With HSE06 on r²SCAN geometries, we obtain for a Ga atom (with a share of the trapped electrons; neighbours O at 1.87, 1.87 and 1.96 Å; nearest metal Ga at 2.50 Å; 1.51 Å from the defect) at an O vacancy (charge 0; the missing O was bonded to 3 Ga; nearest metals Ga at 1.5 Å, Ga at 1.7 Å, Ga at 2.5 Å, In at 3.0 Å and Ga at 3.3 Å) in amorphous ternary oxide containing indium and gallium in a mole ratio of 1 to 1 (remark: such values missed their lab check; a learned potential made the glass; the sign means little, as η is near 1) a ⁷¹Ga quadrupole coupling C_Q (eQV_zz/h) of -20.0 MHz and a η$_{Q}$ of 0.88.
Calculations on gaseous Ta(O)H⁻ (doublet, anion of: hydridooxotantalum) with ωB97X-D3(BJ) yield a zero-point energy E$_{ZP}$ of 0.188 eV.